tetragonal CaTaN2 (I4_1/amd) by DFT-PBEsol => wavenumber of the lowest-lying optical phonon at the Brillouin zone centre (negative if imaginary) 76.06 cm^-1
rhombohedral AgCu2Sn4 (R-3m) by PET-OMat-S (machine-learned potential) => wavenumber of the lowest-lying optical phonon at the Brillouin zone centre (negative if imaginary) 47.84 cm^-1
Sb2Se (C2/m) by MACE-MPA-0 (machine-learned potential) (remark: doubtful: it relaxed to a cell whose proportions differ from the given one's by over 8%) => wavenumber of the lowest-lying optical phonon at the Brillouin zone centre (negative if imaginary) 19.76 cm^-1
rhombohedral Co3GaVSe8 (R3m) by PET-OMat-S (machine-learned potential) => wavenumber of the lowest-lying optical phonon at the Brillouin zone centre (negative if imaginary) 90.37 cm^-1